With LAK on r²SCAN geometries, we obtain for a Zn atom (bonded to 4 O; 3.15 Å from the defect) at interstitial H (charge -1; as a hydroxyl; nearest metals Ga at 2.4 Å, Zn at 2.5 Å, Zn at 2.6 Å, In at 2.7 Å and In at 2.8 Å) in amorphous InGaZnO₄ generated with a cooling rate of 3 K/ps (remark: such values missed their lab check; a learned potential made the glass; metals trap two of the electrons, and in HSE06 such forms are almost never as stable as charge +1; includes a lasting rearrangement of the glass) a nuclear quadrupole coupling constant C_Q of ⁶⁷Zn of -21.5 MHz.